Computed values

Within GGA-PBEsol, the (100) surface of Mo2SiGe (P21) (9.9 Å film) is found to have a density of states within about 0.2 eV of the Fermi level of 0.759 states/eV per atom.
Within GGA-PBE, a (0001) slab of Mn3Ir (P63/mmc) (film 8.0 angstroms in thickness) (remark: doubtful: it includes the strain energy of another functional's geometry) is found to have a surface energy of 2.61 J/m2.
Within PBE+D3(BJ), the (111) surface of delta′-LiAl3 (Pm-3m) (20.9 Å film) (remark: doubtful: it includes the strain energy of another functional's geometry) is found to have a surface energy of 1.15 J/m2.
Within r²SCAN, a (11-20) slab of ordered Ga0.5Al1.5O3 (R-3) (film 7.3 angstroms in thickness) is found to have a mean distance to the nearest neighbour of 1.771 Å, a distance between the film's outermost nuclei of 6.978 Å and a shortest distance between two atoms of 1.683 Å.
Within GGA-PBE, the (100) surface of Ni2GeSi (P21) (14.0 Å film) is found to have a work function of 4.56 eV.
TiWN (P3m1) was studied in GGA-PBEsol, where its density of states within about 0.2 eV of the Fermi level equals 0.424 states/eV per atom and its mean Fermi velocity equals 5.246 10⁵ m/s.
A 2D slab of In4TeSeS2 (Cm) (3-layer slab) was studied in DFT-LDA, where its calculated band gap equals 0.67 eV.
As measured, undoped SiC (2H, P63mc) has a band gap of 3.35 eV (indirect). The B_C defect in 2H-SiC (1/18 substitution) was studied in GGA-PBE, where its calculated widest gap near the Fermi level equals 1.959 eV and its calculated gap between filled and empty levels equals 0.000 eV.
Within DFT-LDA, the V_Se[0] defect in Cd2ZnS2Se (I-4m2) (supercell size: 30 atoms, reference: pure elements) is found to have a formation energy of 2.27 eV.
Within AM05, a (010) slab of TiSi (Cmmm) (film 18.8 angstroms in thickness) is found to have a work function of 3.60 eV.
The V_Mg[0] defect in MgAlB4 (Immm) (supercell size: 24 atoms, reference: pure elements) was studied in r²SCAN, where its formation energy equals 2.12 eV.
Within r²SCAN, a (100) slab of SrCu2Sb2 (P4/nmm) (film 9.0 angstroms in thickness) is found to have a mean distance to the nearest neighbour of 2.728 Å, a distance between the film's outermost nuclei of 7.307 Å and a shortest distance between two atoms of 2.552 Å.